Simulation summary

amorphous InGaZnO4 with a low mass density of 5.24 g cm⁻³, O atom (of a hydroxyl; neighbours Zn at 1.97 Å (which has 4 O), In at 2.16 Å (3 O), In at 2.55 Å (6 O); H at 0.968 Å; 0.97 Å from the defect) at interstitial H (charge -1; as a hydroxyl; nearest metals Zn at 2.4 Å, In at 2.6 Å, In at 3.0 Å, Ga at 3.2 Å and Ga at 3.2 Å) by r²SCAN ΔSCF (remark: a learned potential made the glass; metals trap two of the electrons, and in HSE06 such forms are almost never as stable as charge +1; includes a lasting rearrangement of the glass; without the cell's charged background, about 0.2 eV higher per unit of positive charge) → core-electron binding energy shift ΔCEBE of O 1s from the O mean in the defect-free film 1.48 eV
α-cristobalite SiO2(101) surface with 4.9 single silanol groups per nm², O atom (in C4H12NO3Si; bonded to 2 O) of the adsorbed product of the step O-SiMe2(NMe2)* + O3 → O-SiMe2(NMeCH2-OOOH)* (earlier: SiMe2(NMe2)2 binds at O-H and loses NMe2 as HNMe2), coverage 0.61 per nm² by HSE06 ΔSCF on r²SCAN+rVV10 geometries (remark: not checked against measurements; the product may have lower forms; less sure, as electrons probably drifted into a level that the hole pulls down) → core-level O 1s binding-energy shift (relative to O bonded to 2 O in gaseous O3) -6.49 eV